DFT results

At the rev-vdW-DF2 level, LaFCl2 (space group P63/mmc, No. 194) (+1.6% biaxial strain in the (0001) plane, other dimensions held) shows a strain energy of 5.882 meV/atom and an average in-plane stress (tensile positive) of 2.386 GPa.